When orthorhombic ordered Ta₀.₅Nb₀.₅MoP₂ [Pmm2] is calculated with GGA-PBEsol (remark: doubtful: it includes the strain energy of another functional's geometry), the formation enthalpy is -0.89 eV/atom.